| crystal | space group | functional | result |
|---|---|---|---|
| MoTe2 (molybdenum ditelluride) | #12 | r2SCAN+rVV10 | layer thickness between outermost nuclei 4.10 Å; layer spacing in the crystal 7.15 Å; shortest contact between layers 4.04 Å |
| InBr3 | C2/m | r2SCAN+rVV10 | layer thickness between outermost nuclei 3.11 Å; layer strain when freed 0.0 %; layer spacing in the crystal 6.31 Å; shortest contact between layers 3.87 Å |
| CrHfSe4 | #10 | r2SCAN+rVV10 | layer thickness between outermost nuclei 3.20 Å; layer spacing in the crystal 5.98 Å; shortest contact between layers 3.55 Å |
| GeSe | R-3m | r2SCAN+rVV10 | layer thickness between outermost nuclei 1.43 Å; layer strain when freed -4.0 %; layer spacing in the crystal 3.88 Å; shortest contact between layers 2.90 Å |